MgCd₃HgSeTe₄ in P1 by TASK -> calculated Eg 1.90 eV
GaGeSe in R3̄m by DFT-LDA -> GH 22.52 GPa, Hill Young's modulus EH 56.81 GPa, C11 112.4 GPa, C12 30.66 GPa, C13 15.10 GPa, C33 47.19 GPa
FePt₂Ni₅ in Cmmm, neutral iron-site vacancy (VFe), supercell size: 32 atoms by DFT (PBEsol) -> DOS within ~0.4 eV of EF 1.335 states/eV per atom, spin polarization near the Fermi level -42.54 %, total magnetic moment per cell 24.21 Bohr magnetons, maximum atom-resolved spin moment 2.936 Bohr magnetons
Pd₂Si in P31m, substitutional sodium on the silicon site (NaSi) (site 2 of 2), sublattice concentration 1/9 by PET-OMAD-S (machine-learned potential) -> energy of substitution 2.03 eV
TaSiC₂ in Cm, (010) face, 8.1 Å thick film by DFT (PBEsol) -> DOS within ~0.2 eV of EF 0.420 states/eV per atom
CdAl₄Sb₄S in R3m, substitutional selenium on the antimony site (SeSb) (site 3 of 4), sublattice concentration 1/16 by r2SCAN meta-GGA -> cell length a 4.345 Å, c-axis lattice parameter 52.37 Å, doped-site bond distance d_avg, averaged over the 4 nearest neighbours 2.602 Å, ΔV_atom/V_atom -0.718 %
V₄MoIr₅ in P4/mmm, (101) face, 5.4 Å thick film by HSE06 hybrid DFT -> vacuum work function 4.48 eV
Nb₂WSe₂Te₄ in P3m1 by r2SCAN meta-GGA -> DOS within ~0.4 eV of EF 0.581 states/eV per atom
pyrite-type MgTe₂, (110) face, 9.9 Å thick film by DFT (PBEsol) -> VBM depth below vacuum 4.94 eV
Ti₃Co₂Cu in P3̄m1, (101̄0) face, 14.5 Å thick film by DFT-LDA -> DOS within ~0.2 eV of EF 1.117 states/eV per atom, maximum atom-resolved spin moment 0.000 Bohr magnetons
Hf₂SnS₅Se in Cm by rev-vdW-DF2 -> formation energy from the elements -1.25 eV/atom
Cd4HgTe5 in I-4m2, (100) surface, 4.6 Å film by r²SCAN+D3(BJ)-ATM -> E_vac − E_CBM 3.61 eV